First-principles data

compound & symmetry & experiment & theory & remark & result \\
\hline
(01-11)-oriented trigonal Y$_2$O$_2$S surface & - & - & DFT (r2SCAN) & - & surface energy 0.81 J/m² \\
Ti4SiN2 & Cmcm & - & DFT (r2SCAN) & - & plasma energy in r2SCAN 3.04 eV; resistivity at 300 K of a square wire 8 nm wide in r2SCAN 37.1 μΩ cm; phonon-limited resistivity at 77 K by Ziman's formula 3.74 μΩ cm; Drude lifetime of the electrons at 300 K in r2SCAN 11.2 fs; rise of the phonon-limited resistivity with temperature at 300 K in r2SCAN 0.433 % per K; ratio of the highest to the lowest resistivity by direction in r2SCAN 3.40 \\
Co1 Fe7 & P4/mmm & - & r2SCAN+rVV10 & - & volume 11.4 Å³ per atom \\
Hf1 Se4 Ta1 & C2/m & - & r2SCAN+rVV10 & - & energy of formation -1.20 eV per atom \\
Rh1 Si1 Y2 & Amm2 & - & linear response in PBEsol & - & electron-phonon coupling λ 0.49 \\
layered hexagonal MgMoN$_2$ & - & - & HSEsol & - & net moment 0.00 μB per atom \\
diamond-cubic Ge & Fd-3m & - & DFT (r2SCAN) & - & net moment 0.00 μB per atom \\
(1 1 2)-oriented B2 Fe5 Ge1 surface & I4/mcm & - & r2SCAN+rVV10 & - & surface energy 2.40 J/m² \\
wolframite-type ScTaO$_4$ & - & - & r2SCAN+rVV10 & - & energy of formation -3.54 eV per atom \\
(1 0 0)-oriented Bi$_2$Ir$_2$O$_7$ pyrochlore surface & - & - & DFT (r2SCAN) & - & work function 4.74 eV \\
Al2 Cu1 S4 & Fd-3m & - & r2SCAN+rVV10 & - & energy of formation -0.98 eV per atom \\
(0001)-oriented C2 Ti1 V2 surface & R-3m & - & DFT (r2SCAN) & - & work function 4.65 eV \\
As1 O5 Sb1 & P2$_1$2$_1$2$_1$ & - & HSE06, of the electrons alone, at long wavelengths & - & birefringence 0.049; refractive index 1.721 \\
Co1 La1 N3 & P4bm & - & DFT (r2SCAN) & - & shear modulus 51 GPa; Young's modulus 138 GPa \\
BaZn2O3 & Cmc21 & - & hybrid DFT (HSE06) & - & net moment 0.00 μB per atom \\
Co1 Sn2 & I4/mcm & - & r2SCAN, from the optical spectrum & - & plasma energy of the free electrons 3.73 eV \\
Ga5 O12 Sc3 & Ia-3d & - & DFT (r2SCAN) & - & net moment 0.00 μB per atom \\
N3 Y4 & R-3m & - & r2SCAN+D4 & - & net moment 0.00 μB per atom \\
Al3 N1 Ti5 & P6$_3$/mcm & - & DFT (r2SCAN) & - & ratio of the second-greatest to the greatest of the three principal plasma energies 0.55; share of sunlight that a flat surface absorbs 44 %; transmittance of daylight through a film 10 nm thick 27 %; plasmonic quality −ε1/ε2 at 633 nm 0.17; reflectance at 633 nm 58 %; contrast of the reflectance between polarisations at 633 nm 3 points \\
PtGa & P213 & - & DFT (r2SCAN) & - & shear modulus 62 GPa; Young's modulus 168 GPa \\
Sc6WO12 & R-3 & - & hybrid DFT (HSE06) & - & theoretical least direct gap 4.83 eV; theoretical band gap with spin-orbit coupling 4.62 eV \\
B3 Ca4 Li1 N6 & Im-3m & - & HSE06 with spin-orbit coupling, on the junction's k-mesh & - & theoretical band gap of the junction's crystal, with spin-orbit coupling 3.34 eV \\
Ti3Ge & Cmcm & - & DFT (r2SCAN) & - & root-mean-square Fermi velocity 2.11 10⁵ m/s; plasma frequency along a 1.84 eV; plasma frequency along b 1.65 eV; plasma frequency along c 1.87 eV \\
As1 Cu1 & P6$_3$/mmc & - & DFT (r2SCAN) & - & resistivity at 300 K 16.9 μΩ cm \\
(0 1 0)-oriented Cd1 Cs1 Dy1 Te3 surface & Cmcm & - & r2SCAN+rVV10 & may be polar & surface energy 0.63 J/m² \\
(1 0 0)-oriented Br5 Cs3 Mn1 surface & I4/mcm & - & DFT (r2SCAN) & - & surface energy 0.14 J/m² \\
Ba3 Ga3 N5 & C2/c & - & r2SCAN+rVV10 & - & shear modulus 31 GPa; Young's modulus 84 GPa \\
Co1 In1 & P6/mmm & - & DFT (PBEsol) & - & net moment 0.00 μB per atom \\
In1 S4 Sc2 & Fd-3m & - & DFT (r2SCAN) & - & energy of formation -1.71 eV per atom \\
O5 Y2 Zr1 & Pnma & - & r2SCAN+rVV10 & - & energy of formation -3.90 eV per atom \\
(11-20)-oriented corundum-type Ti$_2$O$_3$ surface & - & Ti2O3 (R-3c): work function 3.9 eV (single crystal, (10-12) face, UHV cleaved) & DFT (r2SCAN) & - & work function 3.74 eV \\
Ag1 Cs1 S3 Th1 & Cmcm & - & Boltzmann equation in r2SCAN+rVV10 & - & share of the lattice thermal conductivity that is tunnelling between modes at 300 K by the Boltzmann equation in r2SCAN 3.87 %; ratio of the best direction's lattice thermal conductivity to the worst's at 300 K by the Boltzmann equation in r2SCAN 4.01; lattice thermal conductivity in its worst direction at 300 K by the Boltzmann equation in r2SCAN 0.90 W/(m K); mean width of the phonons, as a share of their frequency, at 300 K by the Boltzmann equation in r2SCAN 2.01 %; mean lattice thermal conductivity in r2SCAN with dispersion forces at 300 K 2.37 W/(m K) \\